RPBE run on a single W adatom on Cu(110) under 1.5% of biaxial compression (remark: the same calculation in r2SCAN+rVV10 missed its lab check on metal adatoms; the adatom is metastable, as it's lower once it enters or rearranges the surface; the adatom is partly embedded, or the surface buckles under it) finished: adsorption energy relative to the free atom (negative = bound) = -3.757 eV
RPBE run on Bi adatom on Ta(110) (remark: the same calculation in r2SCAN+rVV10 missed its lab check on metal adatoms) finished: adsorption energy relative to the free atom (negative = bound) = -3.671 eV
HSE06+D3(BJ)//r2SCAN+rVV10 run on a single Ti adatom on monolayer WS2 (remark: the same calculation in r2SCAN+rVV10 missed its lab check on metal adatoms; the adatom is metastable, as it's lower once it enters or rearranges the surface) finished: adsorption energy relative to the free atom (negative = bound) = -1.838 eV
r2SCAN+rVV10 run on single sodium atom on the TiN(111) surface capped by a full NH monolayer at the lattice sites of the next nitrogen layer (remark: this method missed its lab check on metal adatoms; an idealized termination) finished: adsorption energy relative to the free atom (negative = bound) = -1.234 eV
DFT (PBEsol) run on a single Mo adatom on two layers of pseudomorphic Ru on Pt(111) (remark: the same calculation in r2SCAN+rVV10 missed its lab check on metal adatoms; the added element's arrangement is assumed) finished: adsorption energy relative to the free atom (negative = bound) = -6.023 eV
RPBE run on a single P adatom on Ni(100) (remark: not checked against measurements) finished: adsorption energy relative to the free atom (negative = bound) = -5.282 eV
RPBE run on Hf adatom on Al(100) (remark: the same calculation in r2SCAN+rVV10 missed its lab check on metal adatoms) finished: adsorption energy relative to the free atom (negative = bound) = -4.331 eV